Task: estimate the HSE06 on r²SCAN geometries result for an O atom (bonded to 1 In and 2 Ga; 3.51 Å from the defect) at an O vacancy (charge +2; the missing O was bonded to 2 In and 2 Ga; nearest metals In at 2.3 Å, Ga at 2.5 Å, In at 2.6 Å, Ga at 3.0 Å and Ga at 3.3 Å) in low-density amorphous InGaZnO₄ (5.53 g/cm³) (remark: such values missed their lab check; a learned potential made the glass).
Answer: quadrupole coupling C_Q of ¹⁷O 5.91 MHz